Simulation summary

compound; symmetry; system; theory; remark; result
oxygen vacancy in amorphous In–Ga–Zn–O (In:Ga:Zn = 1:2:1); -; mean over 8 sites with 1 In + 2 Ga around the O site, Fermi level at the conduction band minimum, against ½O2; hybrid DFT (HSE06); "a learned potential made the glass; not checked against measurements"; charged-state formation energy (q = 0) 3.58 eV
clean Si(001)-2x1, one subsurface Sn just under the site; -; reaction AsH3(g) → AsH2* + H* (dissociative adsorption) at the two atoms of one dimer (bare Si and bare Si), 2.36 nm² cell; transition-state theory on r²SCAN+rVV10; this method missed its lab check on barriers; "log10 of the reaction rate per free site in s⁻¹ from the gas at 1 Torr and 600 °C 4.4; log10 of the reaction rate per free site in s⁻¹ from the gas at 1 Torr and 800 °C 4.1; log10 of the reaction rate per free site in s⁻¹ from the gas at 1 Torr and 1000 °C 3.9"
AlN; P6₃mc; N vacancy at the threading edge (a-type) dislocation, Burgers vector 1/3⟨11-20⟩, line along [0001], glide plane (1-100), core structure: 4 ring, one defect per 10.0 Å of line; dielectric-dependent r²SCAN hybrid on r²SCAN geometries; "the same calculation in r2SCAN missed its lab check in Si; may include the metastable core's own relaxation"; defect–dislocation interaction energy at defect charge q = +1, with attraction counted as positive 2.51 eV
CO/h-BN (single molecule, free-standing monolayer, vacancy of one N and its three neighbours, 6 rim atoms replaced by O); -; at the transition state for passing through; r²SCAN+rVV10; -; "O-C bond length in the molecule 1.132 Å; hole enlargement (displacement away from the guest in the sheet plane, averaged over the nearest atoms) 0.03 angstrom; largest atomic shift in the 2D host lattice 0.11 angstrom; membrane deformation energy 0.05 eV; total magnetic moment 0.00 Bohr magnetons"
H₂O/a-Si₃N₄ (4.3 F nm⁻², 4.3 NH nm⁻²); -; coverage 0.86 per nm², reacted: split into OH (on Si) and H (on N), 1 O-H bond opened; HSE06-D3//r²SCAN+rVV10; "not checked against measurements; one small patch, and a learned potential made the glass; the surface is metastable, as it has a lower form; other products may be lower"; energy change on reactive adsorption of the gas-phase molecule (negative if exothermic) -1.58 eV
TiSi₂; Fddd; Zn in solid solution, rich limits set by the pure elements or spontaneous vacancies, ignoring other compounds; DFT (r2SCAN); not checked against measurements; "equilibrium interstitial diffusion activation energy Q in the Ti-rich limit, measured from its lowest-energy site 2.97 eV; equilibrium interstitial diffusion activation energy Q in the Si-rich limit, measured from its lowest-energy site 2.17 eV"
reaction [Ru(H₂O)₆]³⁺ + C₆H₅O⁻ ⇌ [Ru(C₆H₅O)(H₂O)₅]²⁺ + H₂O in aqueous solution; -; ligand, in any protonation state: phenolate; PBE0-D3(BJ)/SMD//B3LYP-D4 with no outer waters; "the same calculation in ωB97M-V/SMD missed its lab check; the method's mean absolute error on like measurements is 8.8 log units"; log stability constant (log₁₀ K) at 25 °C 22.3
underdense amorphous InGaZnO₄ of density 5.24 g/cm³; -; "In atom (bonded to 4 O; 3.10 Å from the defect) at an O vacancy (charge +2; the missing O was bonded to 2 In, 1 Ga and 1 Zn; nearest metals Zn at 1.9 Å, Ga at 2.0 Å, In at 2.3 Å, In at 3.1 Å and In at 3.6 Å)"; HSE06 on r²SCAN geometries; "such values missed their lab check, which had only other elements; a learned potential made the glass; includes a lasting rearrangement of the glass"; ¹¹⁵In C_Q -208 MHz